## Hg1 S6 Se2 Zn7 (P3m1)
DFT (PBEsol) results
mean electron effective mass: 0.14 electron masses

## monoclinic aluminum orthoniobate (C2/m), [100]–[010] shear strain: +3%
DFT (PBEsol) results
remark: doubtful
mean electron effective mass: 1.30 electron masses

## Cl5 Mn1 Mo1 (C2/c)
r2SCAN meta-GGA results
mean electron effective mass: 1.24 electron masses

## K1 Np2 Te6 (Immm), (001) biaxial strain, ε_∥ = +3%, ε_⊥ = 0
DFT (PBEsol) results
remark: doubtful: the k-mesh, or the interpolation on it, may be too coarse
net magnetic moment: 0.70 μB per atom

## Ni1 Ta4 (I4/m)
DFT-LDA results
density of states within about 0.2 eV of the Fermi level: 1.083 states/eV per atom

## Ag1 F6 K1 Pt1 (P312), (0001)-plane biaxial strain: +2%
PET-OMat-S (machine-learned potential) results
energy relative to the unstrained cell: 2.233 meV/atom
mean in-plane stress, positive in tension: 1.035 GPa

## Re1 S4 Se2 Ta2 (P3m1)
rVV10 results
net magnetic moment: 0.04 μB per atom

## Al2 B6 N5 P3 (P3m1), uniaxially strained by -1% along [1-100]
r2SCAN0 results
calculated band gap: 1.64 eV

## Ag1 Cu1 In1 Y1 (F-43m)
HSE06 hybrid DFT results
remark: doubtful: it includes the strain energy of another functional's geometry
formation energy: -0.40 eV per atom

## H2 Ra2 S1 (I4/mmm)
DFT (PBEsol) results
remark: without LO-TO splitting
highest zone-center phonon frequency: 875 cm⁻¹

## B2 VRu (Pm-3m), at 8 GPa
DFT-LDA results
calculated band gap: 0.00 eV
observed: VRu (CsCl type, Pm-3m) at ambient pressure: band gap = 0 eV (a metal, no gap)

## Ca2 Lu1 P3 Pd7 (I-4m2)
r2SCAN meta-GGA results
lowest optical phonon at the zone centre (negative if imaginary): 57.92 cm⁻¹